Calculated properties

| compound | system | theory | remark | initial-state Zn 1s binding-energy shift (relative to its element's mean in the defect-free film) [eV] | initial-state Zn 1s binding-energy shift (relative to the same atom without the defect) [eV] |
|---|---|---|---|---|---|
| amorphous InGaZnO4 | Zn atom (bonded to 4 O; 3.24 Å from the defect) at an O vacancy (charge 0; the missing O was bonded to 2 In, 1 Ga and 1 Zn; nearest metals In at 2.0 Å, In at 2.1 Å, Ga at 2.4 Å, Zn at 2.4 Å and In at 3.2 Å) | r2SCAN | not checked against measurements; a learned potential made the glass; with the core hole its sign may differ | -0.08 | 0.27 |